Calculated properties

crystal & symmetry & system & method & remark & result \\
\hline
SiO$_2$ & No. 152 & α-quartz prototype, biaxial tensile loading, ε$_{xx}$ = ε$_{yy}$, σ$_{zz}$ = 0, z ⊥ (10$\bar{1}$0) & HSE06 on r²SCAN geometries & not checked against measurements & ideal biaxial strength (estimated at r2SCAN's peak strain) 35.6 GPa \\
Ni3Ga & Pm-3m & antiphase boundary on (111), with a shift of 1/2[1-10], after sliding sideways from the ideal structure & PBEsol on r²SCAN geometries & the same calculation in r2SCAN missed its lab check & fault energy 81.4 mJ/m² \\
the gas-phase oxidative addition RhH(CO)3 + NH3 → RhH2(NH2)(CO)3 & - & - & ωB97M-V//ωB97X-D3(BJ) & this method missed its lab check on activation energies & activation enthalpy at 298 K (from separated reactants, singlet path) 149.5 kJ/mol \\
Al-Sc compound Al$_3$Sc & No. 221 & Al-rich by 0.2 at.% & RPBE + transition-state theory with r²SCAN vibrations & the same calculation in r2SCAN missed its lab check on diffusion in compounds; a lower path may exist & Arrhenius activation energy at 300 °C of the net-transport (not tracer) diffusivity of Sc 3.15 eV; log10 of the net-transport (not tracer) diffusivity of Sc in cm²/s at 100 °C -43.5; log10 of the net-transport (not tracer) diffusivity of Sc in cm²/s at 300 °C -28.6; log10 of the net-transport (not tracer) diffusivity of Sc in cm²/s at 400 °C -24.5 \\
Ru & No. 194 & Co$_{Ru}$ center & r²SCAN & it's magnetic in only some functionals & relaxation volume (216-site supercell) -2.4 Å³; distance from the defect atom to the nearest Ru atom 2.63 Å; Bader charge of the Co defect atom 0.19 e; local magnetic moment of the Co defect atom along the cell's 1.56 μB \\
thermal ALD of Rh on Rh(211) using CpRh(COD) and HCOOH & - & doses: 10 Pa for 2 s then 100 Pa for 10 s, with 5 s purges, cod: 1,5-cyclooctadiene & a mean-field microkinetic model on rev-vdW-DF2 (worse than guessing on published processes) & this model missed its lab check; every site acts as a step edge in the model; the precursor already loosens a ligand as it lands; the model has no sink for the precursor's carbon, so any that stays limits growth; no growth of Rh, with solid C favoured; that may be false, as this functional puts deposition too far uphill & net Rh growth per cycle (100 °C) 0.00 atoms/nm²; net Rh growth per cycle (200 °C) 0.00 atoms/nm² \\
gas-phase DI process e⁻ + Ga(NCO)$_2$ → 2e⁻ + Ga(NCO)⁺ + NCO & - & - & B2GP-PLYP-D3(BJ)//ωB97X-D3(BJ) & not checked against measurements & thermochemical threshold energy at 0 K 11.96 eV \\
amorphous Al$_2$O$_3$ surface at a coverage of 7.2 OH per nm² & - & C atom (in a molecule with no bond to the surface; bonded to H, C and S; one of 2 alike) of intact adsorbed thiophene, adsorbed at a surface density of 0.90 × 10¹⁴ per cm² & HSE06 ΔSCF on r²SCAN+rVV10 geometries & not checked against measurements; one small patch, and a learned potential made the glass; the surface is metastable, as it has a lower form; a bond of the surface opens & core-level C 1s binding-energy shift (relative to C bonded to H, C and S in gaseous thiophene) -0.83 eV \\
copper iodide CuI & No. 186 & - & rev-vdW-DF2 & not checked against measurements & harmonic enthalpy of formation at 298 K (from solid Cu and I2 gas at 1 bar) -0.319 eV/atom \\
Rh substituting for Pt in free-standing monolayer 1T-PtS$_2$ & - & - & rev-vdW-DF2 & such values missed their lab check & transition level above valence band (+1/0) -0.23 eV; transition level below conduction band (+1/0) 1.99 eV; transition level relative to the vacuum level (+1/0) -6.79 eV; transition level above valence band (0/-1) 0.68 eV; transition level below conduction band (0/-1) 1.08 eV; transition level relative to the vacuum level (0/-1) -5.88 eV \\
La-doped layered hexagonal AlN (4.17% of cation sites, layers held flat) & - & zero stress, one Al$_{46}$La$_2$N$_{48}$ special quasirandom structure (SQS) & r²SCAN+rVV10 & - & volume per cation site 20.34 Å³; c/a ratio 1.276 \\
a-InGaZnO$_4$ at a low density of 5.53 g/cm³ & - & Ga atom (bonded to 4 O; 2.95 Å from the defect) at interstitial H (charge +1; as a hydroxyl; nearest metals In at 2.7 Å, In at 2.7 Å, Ga at 2.9 Å, In at 3.6 Å and Ga at 4.0 Å) & HSE06 on r²SCAN geometries & such values missed their lab check; a learned potential made the glass & quadrupole coupling C_Q of ⁷¹Ga 16.6 MHz \\
polar orthorhombic (Pca21) HfO2 with Sc on 6.25% of the cation sites and Ta on 6.25% of the cation sites & - & stress-free, one quasi-random Hf28Sc2Ta2O64 cell & r²SCAN+rVV10 & - & mean Bader charge of Sc 2.13 e; mean Bader charge of Hf 2.73 e; mean Bader charge of Ta 3.04 e; mean Bader charge of O -1.36 e \\
am-In$_2$O$_3$ & - & In atom (with a share of the trapped electrons; neighbours O at 2.07, 2.12, 2.20, 2.39 and 2.51 Å; nearest metal In at 2.87 Å; 1.84 Å from the defect) at an O vacancy (charge 0; the missing O was bonded to 4 In; nearest metals In at 1.6 Å, In at 1.8 Å, In at 2.2 Å, In at 2.5 Å and In at 3.6 Å) & LAK on r²SCAN geometries & such values missed their lab check, which had only other elements; a learned potential made the glass & quadrupole coupling C_Q of ¹¹⁵In -249 MHz; field-gradient asymmetry η 0.44 \\
La-doped, O-deficient tetragonal HfO$_2$ (P42/nmc) with La on 6.25% of cation sites and compensating vacancies on 1.56% of O sites & - & coherent with the (111) plane of the polar phase at -3% biaxial strain, in its own most stable orientation, one SQS supercell (Hf$_{30}$La$_2$O$_{63}$) & LDA & not checked against measurements; the tetragonal cell is distorted, and is tetragonal only on average & mean optical permittivity 5.17 \\
gas-phase dissociation GeCl3(NEt2) → GeCl3 + NEt2 & - & - & ωB97M-V//ωB97X-D3(BJ) & not checked against measurements & bond dissociation energy at 0 K 3.02 eV \\
platinum silicide Pt$_2$Si & No. 139 & Si-rich by 0.2 at.% & r²SCAN + transition-state theory with r²SCAN vibrations & this method missed its lab check on diffusion in compounds; a lower path may exist & Arrhenius activation energy at 300 °C of the net-transport (not tracer) diffusivity of whole formula units (along c) 2.07 eV; log10 of the net-transport (not tracer) diffusivity of whole formula units in cm²/s at 100 °C (along c) -30.7; log10 of the net-transport (not tracer) diffusivity of whole formula units in cm²/s at 300 °C (along c) -20.9; log10 of the net-transport (not tracer) diffusivity of whole formula units in cm²/s at 400 °C (along c) -18.1; prefactor of the net-transport (not tracer) diffusivity of whole formula units (along c) 0.002 cm²/s; activation volume of the net-transport (not tracer) diffusivity of whole formula units (along c) 0.76 atomic volumes \\
trigonal Te & No. 152 & Mo$_{i}$ center & HSE06 & - & distance from the Mo atom to its nearest neighbour, Te (charge +2) 2.68 Å; distance from the Mo atom to its nearest neighbour, Te (charge +1) 2.66 Å; distance from the Mo atom to its nearest neighbour, Te (charge 0) 2.64 Å; distance from the Mo atom to its nearest neighbour, Te (charge -2) 2.71 Å \\
Mo–O bond cleavage in MoO$_2$(OH)-OMoO$_2$OH (a cluster model of MoO$_3$) by HCl in aqueous solution & - & route starting with metal binding of the new group, in 1 M pre-associated etchant with 3 extra explicit solvent waters & ωB97M-V/C-PCM//B3LYP-D4 & this method missed its lab check; the change with temperature is unreliable; the metal has fewer neighbors than in many solids, so may react far more easily than its film; the metal may hold too few waters; ωB97M-V's barriers on metals are below measured ones; forms with a further bridge, which can be much lower, were left out & log10 of the Eyring rate per bond in s⁻¹ (80 °C, 1 mol/L of preassociated etchant) -2.7 \\
Cl on O's site in amorphous In-Ga oxide (In:Ga = 2:1) & - & mean over sites & HISS & a learned potential made the glass; not checked against measurements; some sites trap no further electrons; some of its traps are shallow in r2SCAN, and may ionise in a larger cell & transition level below conduction band (+1/-1) -0.69 eV \\
TiPt8 & I4/mmm & (101) top surface, current along [11-1], single crystal with fully diffuse surfaces & r²SCAN + a Boltzmann size-effect model & not checked against measurements; its bulk resistivity comes from a calculation that missed its lab check & thin-film resistivity at 295 K (5 nm thick) 21.7 μΩ cm; thin-film resistivity at 295 K (10 nm thick) 17.2 μΩ cm; thin-film resistivity at 295 K (20 nm thick) 14.8 μΩ cm \\
the aqueous conversion of [InF2(H2O)4]⁺ (octahedral, singlet) to [InF2(H2O)3]⁺ (trigonal bipyramidal, singlet) & - & balanced by liquid water & PBE0-D3(BJ)/SMD//B3LYP-D4 with no outer waters & not checked against measurements; a structure keeps a stray imaginary mode & standard Gibbs energy change at 25 °C 24.0 kJ/mol \\
*CH$_3$C(CH$_3$)OH → *CH$_3$C(CH$_2$)OH + *H over Ir(111) & - & - & optB88-vdW//rev-vdW-DF2 & not checked against measurements & reaction energy (each species adsorbed separately) -0.26 eV \\
Hf-doped rutile TiO$_2$ (1 Hf replacing Ti in 8 formula units) & - & (110) film clamped to the lattice of IrO2, space group Imm2, the ideal rutile cell's axes a ≤ b & PBEsol on r²SCAN+rVV10 geometries & not checked against measurements; functionals give different space groups; for one orientation of the dopants & mean Born effective charge of Ti along a 6.36 e; mean Born effective charge of Ti along b 6.36 e; mean Born effective charge of Ti along c 6.73 e; mean Born effective charge of Hf along a 6.09 e; mean Born effective charge of Hf along b 6.09 e; mean Born effective charge of Hf along c 6.80 e \\